1. gallium aluminum arsenide (GaAlAs$_2$) [Cm, No. 8], (010) surface, 4.0 Å thick: PBE ionisation energy 5.28 eV
2. Al3GaP4 [P-43m]: revPBE mixing energy relative to GaP and AlP in the F$\bar{4}$3m structure 1.509 meV atom⁻¹